compound	case	theory	remark	result
reaction Ni(tmeda)Cl2* → NiCl2* + tmeda* on Ni-terminated δ-Ni2Si(100) (axes b < a < c)	tmeda: tetramethylethylenediamine	RPBE//rev-vdW-DF2	this method puts whole depositions too far uphill; may be bound too weakly, as this method favours another spin	energy of reaction with all species adsorbed separately -1.35 eV
a-Si$_3$N$_4$ with 4.3 NH$_2$/nm² and 4.3 NH/nm²	reaction [C2H3O2]* + MoF6 → F* + [C2H3O2]MoF5 at a full inhibitor layer of acetic acid (bound by AcOH + NH2* → C2H3O2* + NH3; 4.3 per nm²), 1.16 nm² of surface per supercell	optB88-vdW//r²SCAN+rVV10	not checked against measurements; its edge-sharing tetrahedra may be unusually reactive; one patch of a glass that a learned potential made; the slab has a lower form	E(adsorbed products) − E(separated reactants) -0.87 eV; net reaction energy with reactants and products at infinite separation -0.02 eV
OH-terminated amorphous SiO$_2$ (4.1 OH nm⁻²)	reaction O-H* + HfCp(NMe2)3 → O-Hf(C5H5)(NMe2)2* + HNMe2 (HfCp(NMe2)3 = (cyclopentadienyl)tris(dimethylamido)hafnium) at a full inhibitor layer of trimethoxy(propyl)silane (bound by Si(nPr)(OMe)3 + H* → SiC5H13O2* + CH4O; 2.8 per nm²), 1.45 nm² of surface per supercell	ωB97M-V//r²SCAN+rVV10	not checked against measurements; one patch of a glass that a learned potential made; the slab has a lower form	net reaction energy with reactants and products at infinite separation 0.75 eV
reaction Al(CH3CH(CH2)CH3)(iPr-amd)* → Al(CH3CH(CH2)CH3)* + iPr-amd* on Al/Co-terminated CoAl(110)	iPr-amd: N,N'-diisopropylacetamidinate	RPBE//rev-vdW-DF2	this method puts whole depositions too far uphill	energy of reaction with all species adsorbed separately 0.28 eV
bare amorphous InGaZnO4	reaction Hf(NMe2)3* → Hf(NMe2)2* + NMe2* (further dissociation; following Hf(NMe2)4 → Hf(NMe2)3* + NMe2*; the grafted Hf is bonded to two O of the surface), 1.16 nm² cell	HSE06-D3(BJ)//r²SCAN+rVV10	not checked against measurements; one patch of a glass that a learned potential made; the initial surface has a lower form	ΔE$_{rxn}$, product at the best site found -1.23 eV
the reaction CH3N(CH3)CH2C(CH2)O* + O* → CH3N(CH3)CHC(CH2)O* + OH* on Cu(111)	-	rev-vdW-DF2	not checked against measurements	energy of reaction with all species adsorbed separately -0.16 eV
amorphous HfO2 with 6.7 OH per nm²	reaction [C6H5S]* + HfCl4 → Cl* + [C6H5S]HfCl3 at a full inhibitor layer of benzenethiol (bound by PhSH + OH* → C6H5S* + H2O; 4.2 per nm²), 1.19 nm² cell	r²SCAN+rVV10	not checked against measurements; in the adsorbed product the ligand only bridges to the surface; one patch of a glass that a learned potential made; other bonds change too	E(adsorbed products) − E(separated reactants) -0.71 eV
MoO((CH$_3$)$_3$CN)* → MoO* + (CH$_3$)$_3$CN* on the Mo(321) surface	-	RPBE//rev-vdW-DF2	this method puts whole depositions too far uphill	energy of reaction with all species adsorbed separately -0.21 eV
surface decomposition of CH$_2$CNH* to CH$_2$CN* + H* on the Si termination of TaSi$_2$(10-12)	-	optB88-vdW//rev-vdW-DF2	not checked against measurements	energy of reaction with all species adsorbed separately 0.18 eV
clean GaN(11-20)	reaction Mg(C5H5)2(g) → MgC5H5* + C5H5* (dissociative adsorption; MgC5H5 goes to the Ga atom and C5H5 to the N atom) at two bonded surface atoms (bare Ga and bare N), 1.14 nm² cell	rev-vdW-DF2//r²SCAN+rVV10	not checked against measurements; one fragment hasn't reached its own site	E(product) − E(separated reactants) -1.21 eV
the reaction SiC* → C* + Si* on Si-terminated C54-TiSi2(111)	-	RPBE//rev-vdW-DF2	not checked against measurements; the surface itself rearranges	energy of reaction with all species adsorbed separately 0.53 eV
HCl* → Cl* + H* on CO-precovered Rh(111) (7.9 CO/nm²)	slab area 1.01 × 10⁻¹⁴ cm² per cell	rev-vdW-DF2	not checked against measurements	energy of reaction with all species adsorbed separately -0.74 eV